Computed values

formula & symmetry & theory & V/N [Å^3/atom] \\
\hline
Ta$_5$Rh & Cmmm & r2SCAN & 17.2 \\